First-principles data

Cd2HgSeTe2(11-20) surface [P3m1], 6.7 Å thick film by HSEsol -> ionization potential 5.77 eV
orthorhombic CrB, substitutional W on the Cr site, 1 out of 12 by AM05 -> density of states within about 0.4 eV of the Fermi level 0.694 states/eV per atom
B2 TiOs [Pm-3m], substitutional Au on the Os site, 1 out of 16 by r²SCAN -> density of states within about 0.4 eV of the Fermi level 0.315 states/eV per atom
Mg2GeSiO6 [R3], Fe substituting for Ge, 1 in 4 by GGA-PBE -> substitution energy 1.58 eV